1. Na$_3$TeF [No. 166], substitutional selenium on the tellurium site, 1 in every 7 substituted: r2SCAN meta-GGA calculated width of the largest electronic gap close to E$_F$ 3.067 eV, calculated HOMO-LUMO gap 3.067 eV
2. Ni2CuGe4 [R-3m], (10-11) surface, 9.8 Å film: r2SCAN meta-GGA surface formation energy 0.95 J m⁻²